| formula | symmetry | functional | result |
|---|---|---|---|
| SrGeS2 | Pm | r²SCAN | conduction-band density-of-states effective mass 0.90 m_0; electron effective density of states (Nc) at 300 K 2.2e+19 per cm³; energy separation to the next conduction band 1.51 eV; hole effective mass mp* 0.59 m_0; valence-band density-of-states effective mass 0.83 m_0; valence-band effective DOS at 300 K 1.9e+19 per cm³ |
| Na2TlPuF6 | R3 | r²SCAN | formation energy -3.16 eV atom⁻¹ |
| LiMnF4·H2O | Pnma | r2SCAN+U | bandgap pressure coefficient αP -61.5 meV/GPa; calculated ∂Eg/∂(ln V) 2.87 eV; calculated derivative of the smallest direct gap with respect to ln V 2.82 eV; fractional change in magnetic moment per fractional change in volume 0.05; bulk modulus B 46.7 GPa |
| CoInTaS3 (cobalt indium tantalum sulfide) | P21/m | r²SCAN | shear modulus G 25.0 GPa; Young's modulus E 61.9 GPa; Poisson ratio 0.24; density 6.15 g/cm^3; bulk modulus B 31.7 GPa; Ranganathan–Ostoja-Starzewski anisotropy index 2.8 |
| Sr6Pd5O15 | C2 | r2SCAN+SOC | magnitude of the valence-band spin splitting 18 meV; VB spin-splitting coefficient α 0.07 eV Å; conduction-electron spin splitting 12 meV |
| CuScSnSe2S | Cmcm | r²SCAN | density 5.53 g/cm^3 |
| Ni-Ir-Pt compound Ni2IrPt | P4/mmm | r²SCAN | D(EF) with spin-orbit interaction 0.85 per eV per atom; atomization energy per atom with SOC 5.21 eV atom⁻¹ |
| Ca-Y-Al compound Ca3YAl8 | P3m1 | r²SCAN | (ρλ)_max (worst transport axis) 17.3 ×10⁻¹⁶ Ω m² |